| crystal | space group | method | result |
|---|---|---|---|
| Ca4Ni | Ibam | r2SCAN meta-GGA | per-atom electron population of the occupied Ni(3d) states 9.2; normalized first moment of the occupied Ni 3d projected density of states about EF -1.55 eV |
| CsCmSiS4 | Pnma | r²SCAN+rVV10 | per-atom electron population of the occupied Cs(5p) states 6.0; centre of gravity of the occupied Cs 5p states with respect to the top of the valence band -7.44 eV; occupation number n_6d per Cm atom 1.8; occupation number n_5f per Cm atom 7.1; centroid of the occupied Cm 5f PDOS (VBM set to zero) -2.20 eV; per-atom electron population of the occupied Si(3p) states 2.2 |
| AgAsO3 | R-3 | r2SCAN meta-GGA | per-atom electron population of the occupied O(2p) states 4.9; centre of gravity of the occupied O 2p states with respect to the top of the valence band -3.73 eV |
| SrIr4SnP2 | P4/mmm | r2SCAN meta-GGA | per-atom electron population of the occupied Ir(5d) states 8.1; normalized first moment of the occupied Ir 5d projected density of states about EF -3.15 eV; per-atom electron population of the occupied Sn(5s) states 1.4; normalized first moment of the occupied Sn 5s projected density of states about EF -8.72 eV; per-atom electron population of the occupied Sn(5p) states 2.7; normalized first moment of the occupied Sn 5p projected density of states about EF -4.23 eV |